compound & symmetry & system & expt. & method & remark & result \\
\hline
trigonal yttrium lutetium oxide YLuO3 & P-3m1 & - & - & SevenNet-0 (machine-learned potential) & - & volume per atom 13.3 Å^3/atom \\
Zn5S3Se2 & R3m & -1.5% biaxial strain in the (10-10) plane & - & MACE-MPA-0 (machine-learned potential) & - & strain energy per atom 3.541 meV per atom; mean biaxial stress (tension positive) -1.760 GPa \\
tetragonal bismuth cadmium sulfide Bi2CdS4 & I-42d & - & - & PET-OMat-S (machine-learned potential) & - & volume per atom 27.1 Å^3/atom \\
monoclinic ordered AlP0.25As0.75 & Cm & (001)-plane biaxial strain: -1.5% & - & GFN1-xTB (tight binding) & - & volume per atom 21.2 Å^3/atom \\
fcc Cu & - & - & C44 = 75 GPa (from elastic measurements), Poisson's ratio = 0.34 (fcc, 293 K), longitudinal speed of sound = 4.66 km/s (ultrasonic), transverse speed of sound = 2.26 km/s (polycrystal, 293 K), Debye temperature = 345 K (approximate) & LDA & - & stiffness matrix element C44 99.61 GPa; VRH Poisson's ratio 0.361; speed of sound (longitudinal, polycrystalline) 5.308 km s⁻¹; transverse elastic wave velocity in the polycrystal 2.474 km s⁻¹; Debye temperature from elastic constants 375.5 K \\
trigonal hafnium niobium chromium nitride HfNbCrN3 & P3m1 & -1% uniaxial strain parallel to [0001] & - & PBEsol & - & near-Fermi-level density of states (DOS, window half-width ≈ 0.2 eV) 0.362 states/eV per atom; near-EF spin polarization -6.71 %; max. atomic spin moment ms 1.855 μB; strain energy per atom 1.053 meV per atom; uniaxial stress σ (positive in tension) -2.942 GPa \\
monoclinic ordered SnS0.25Se0.75 & Pm & -1% uniaxial strain parallel to [001] & - & PBE & - & effective mass of electrons 0.18 mₑ \\
PbZr3O4F6 & Fm-3m & at 4 GPa & - & PBEsol & without LO-TO splitting & highest phonon wavenumber at q = 0 (without LO–TO splitting) 666 cm^-1 \\
orthorhombic Au2NiIn intermetallic & Pmmm & - & - & rev-vdW-DF2 & - & E_f -0.07 eV/atom \\
tetragonal barium silver arsenide BaAg2As2 & I4/mmm & P = 20 GPa & - & r²SCAN & - & near-Fermi-level density of states (DOS, window half-width ≈ 0.2 eV) 0.345 states/eV per atom \\
rhombohedral yttrium scandium gallium nitride Y2Sc4GaN7 & R3m & at the lattice parameters of Y2Sc4InN7 & - & LAK & - & theoretical minimum direct energy gap 1.588 eV \\
monoclinic ordered Sc0.8Ga0.2N & C2/m & (100)-plane biaxial strain: -1% & - & PBE & - & lattice parameter a 10.47 Å; lattice constant b 3.135 Å; lattice parameter c 7.661 Å; calculated density 4.793 g cm⁻³; average nearest-neighbour interatomic distance 2.200 Å; minimum first-shell distance around Ga 2.175 Å \\
BiInN2 & P4/mmm & - & - & PBEsol & - & near-Fermi-level density of states (DOS, window half-width ≈ 0.2 eV) 0.204 states/eV per atom; average vF 6.848 10⁵ m/s; G_VRH 74.46 GPa; polycrystalline Young's modulus (Hill) 189.6 GPa; stiffness matrix element C11 230.0 GPa; stiffness matrix element C12 100.9 GPa \\
bct Sn & I4/mmm & - & Sn (I41/amd): Poisson's ratio = 0.33 (293 K, annealed), longitudinal speed of sound = 3.32 km/s (293 K, isotropic solid), transverse speed of sound = 1.67 km/s (293 K, isotropic solid) & PBEsol & - & stiffness matrix element C13 53.51 GPa; stiffness matrix element C33 74.05 GPa; stiffness matrix element C44 15.05 GPa; VRH Poisson's ratio 0.394; speed of sound (longitudinal, polycrystalline) 3.104 km s⁻¹; transverse elastic wave velocity in the polycrystal 1.297 km s⁻¹ \\
monoclinic SnGeSSe & Pm & (001)-plane biaxial strain: +3% & - & GLLB-SC & - & reciprocal of the direction-averaged inverse hole effective mass 0.524 mₑ \\
tetragonal indium silver titanium oxide InAgTi2O6 & I-42m & - & - & PBEsol & doubtful: it includes the strain energy of another functional's geometry & E_f -2.12 eV/atom \\